Calculated properties

C17H17N3O2S (P21)
functional: r2SCAN+rVV10 shifted to the HSE06 gap
refractive index at 589 nm (along b): 1.70
refractive index at 589 nm (nearly perpendicular to the ab plane): 1.79
refractive index at 589 nm (at 7° from a): 1.83

PuMgCsF6 (Imma)
functional: r2SCAN shifted to the HSE06 gap
refractive index at 589 nm (along a): 1.51
refractive index at 589 nm (along b): 1.51
refractive index at 589 nm (along c): 1.49

C17H14N2O2 (P-1)
functional: r2SCAN+rVV10 shifted to the HSE06 gap
refractive index at 589 nm (at 48° from b): 1.71
refractive index at 589 nm (at 9° from c): 1.87
refractive index at 589 nm (at 31° from a): 2.02

Ba3GaN3 (P63/m)
functional: r2SCAN shifted to the HSE06 gap
refractive index at 589 nm (across c): 3.24
refractive index at 589 nm (along c): 2.39

AcHICl (R3m)
functional: r2SCAN+rVV10 shifted to the HSE06 gap
refractive index at 589 nm (across c): 2.10
refractive index at 589 nm (along c): 2.05

SrSe2F10 (C2/c)
functional: r2SCAN+rVV10 shifted to the HSE06 gap
refractive index at 589 nm (at 7° from a): 1.59
refractive index at 589 nm (along b): 1.65
refractive index at 589 nm (nearly perpendicular to the ab plane): 1.71

Mn2BiO5 (Pbam)
functional: r2SCAN+U shifted to the HSE06 gap
refractive index at 589 nm (along a): 2.62
refractive index at 589 nm (along b): 2.76
refractive index at 589 nm (along c): 2.81

C4H4ClNOS (P21/c)
functional: r2SCAN+rVV10 shifted to the HSE06 gap
refractive index at 589 nm (along b): 1.66
refractive index at 589 nm (at 44° from c): 1.82
refractive index at 589 nm (at 26° from a): 2.06

IrTlPbH6 (P3m1)
functional: r2SCAN shifted to the HSE06 gap + SOC
refractive index at 589 nm (across c): 3.00
refractive index at 589 nm (along c): 2.73

Ca2TeO5 (P21/c)
functional: r2SCAN shifted to the HSE06 gap
refractive index at 589 nm (at 15° from a): 1.84
refractive index at 589 nm (at 34° from c): 1.86
refractive index at 589 nm (along b): 1.87

Al2Pb3F12 (P21/c)
functional: r2SCAN shifted to the HSE06 gap + SOC
refractive index at 589 nm (perpendicular to the bc plane): 1.70
refractive index at 589 nm (along c): 1.71
refractive index at 589 nm (along b): 1.72

C8H6O4S2W (P-1)
functional: r2SCAN+rVV10 shifted to the HSE06 gap
refractive index at 589 nm (nearly perpendicular to the ac plane): 2.08
refractive index at 589 nm (at 11° from a): 2.26
refractive index at 589 nm (at 9° from c): 2.49